Within r2SCAN on HSE06 geometries, N on O's site next to Si on Zr's site in monoclinic ZrO2 (P21/c) (charge 0, spin 1/2, on the O site with 4 Zr at a mean 2.21 Å, about C1 symmetry, nucleus: Zr with 6 O at 2.00 to 2.27 Å and 1 N at 2.86 Å, 2.86 Å from the atom with the most spin) (remark: this charge is never the stable one; the isotropic part is numerically unsure by about 3 MHz; the isotropic part lacks core polarization; in a test radical the isotropic part was over 25% off the all-electron value) is found to have an isotropic ⁹¹Zr hyperfine coupling a of -0.21 MHz.
Within r2SCAN on HSE06 geometries, the La_Hf–F_O complex in ordered Hf0.5Zr0.5O2 (Pc) (polar orthorhombic phase, Hf and Zr in alternate (001) planes, charge -1, spin 1/2, on the O site with 1 Hf and 2 Zr at a mean 2.11 Å, about C1 symmetry, nucleus: Zr with 6 O at 2.10 to 2.40 Å and 1 F at 2.16 Å, with the most spin) (remark: hardly checked against measurements for such a metal; much of the isotropic part may be the PAW potential's error; the isotropic part is numerically unsure by about 3 MHz; the orbital term is left out, and may be large; the isotropic part lacks core polarization; in a test radical the isotropic part was over 25% off the all-electron value) is found to have an isotropic ⁹¹Zr hyperfine coupling a of 54.9 MHz.
The Zr_Si–S_O complex in quartz (silicon dioxide) (P3221) (charge +1, spin 1/2, about C1 symmetry, nucleus: Zr with 5 O at 1.90 to 2.57 Å and 1 S at 2.75 Å, part of the defect, 2.75 Å from the atom with the most spin) was studied in hybrid DFT (HSE06) (remark: the isotropic part is numerically unsure by about 3 MHz; the isotropic part lacks core polarization), where its isotropic ⁹¹Zr hyperfine coupling a equals 11.2 MHz.
Within r2SCAN on HSE06 geometries, V_Zr in zircon (ZrSiO4) (charge -1, spin 1/2, about C1 symmetry, nucleus: Zr with 8 O at 2.11 to 2.29 Å, 4.22 Å from the atom with the most spin) (remark: this charge is never the stable one; the state is in doubt; the isotropic part is numerically unsure by about 3 MHz; the isotropic part lacks core polarization; in a test radical the isotropic part was over 25% off the all-electron value) is found to have an isotropic ⁹¹Zr hyperfine coupling a of 0.65 MHz.
Within r2SCAN on HSE06 geometries, Ca on Al's site next to Zr on Al's site in wurtzite AlN (P63mc) (charge +1, spin 1/2, about C1 symmetry, nucleus: Zr with 4 N at 1.99 to 2.07 Å, part of the defect, 4.73 Å from the atom with the most spin) (remark: the isotropic part is numerically unsure by about 3 MHz; the isotropic part lacks core polarization; in a test radical the isotropic part was over 25% off the all-electron value) is found to have an isotropic ⁹¹Zr hyperfine coupling a of 0.06 MHz.
Within DD-PBE0 on HSE06 geometries, the V_O–Zr_La complex in A-type lanthana (charge -2, spin 3/2, on the O site with 4 La at a mean 2.39 Å, about C3v symmetry, nucleus: Zr with 3 O at 2.06 Å, part of the defect, 3.42 Å from the atom with the most spin) (remark: hardly checked against measurements for such a metal; the isotropic part is numerically unsure by about 3 MHz; the isotropic part lacks core polarization) is found to have an isotropic ⁹¹Zr hyperfine coupling a of 55.5 MHz.
Within r2SCAN on HSE06 geometries, Zr on In's site next to interstitial O in bixbyite In2O3 (Ia-3) (charge 0, spin 1/2, on the In site with 6 O at a mean 2.19 Å, about C1 symmetry, nucleus: Zr with 7 O at 2.01 to 2.23 Å, part of the defect, 2.01 Å from the atom with the most spin) (remark: this charge is never the stable one; the isotropic part is numerically unsure by about 3 MHz; the isotropic part lacks core polarization; in a test radical the isotropic part was over 25% off the all-electron value) is found to have an isotropic ⁹¹Zr hyperfine coupling a of 11.8 MHz.